orthorhombic yttrium nickelate perovskite
functional: r2SCAN
modulus of elasticity in shear: 89 GPa
elastic modulus: 233 GPa

BaSr2Pb2Sn4 (C2/m)
functional: r2SCAN+rVV10
modulus of elasticity in shear: 20 GPa
elastic modulus: 52 GPa

MgTi3O6 (Ia-3)
functional: r2SCAN
DOS at the Fermi level: 0.576 per eV per atom

Ti2MoFe6 (P-3m1)
functional: r2SCAN
modulus of elasticity in shear: 63 GPa
elastic modulus: 166 GPa

V3Co2NiSi3 (Amm2)
functional: r2SCAN
theoretical density: 6.30 g/cm³
formation energy with respect to competing phases: 32 meV/atom
cohesive energy: 5.22 eV/atom
DOS at the Fermi level: 0.42 per eV per atom

V7Tc7Ni3Al4B14(1 1 1) slab (Amm2), spin-unpolarized
functional: PBEsol
surface energy σ: 2.63 J/m2

VSiO3 (R-3)
functional: r2SCAN+U
cell volume per atom: 9.2 A^3/atom

LiTiVC14S4 (P1), double counting: fixed, bands: pbesol, kelvin: 600
functional: PBEsol+DMFT at 600 K with a fixed double counting, paramagnetic
paramagnetic DMFT band gap: 0.0 eV
DMFT mass enhancement 1/Z: 1.93
γ per formula unit (DMFT): 14.9 mJ/(mol K²)
largest dynamically screened local magnetic moment along a single axis in the paramagnetic phase (DMFT): 1.04 Bohr magnetons
maximum DMFT instantaneous local moment √⟨m_z²⟩: 2.02 Bohr magnetons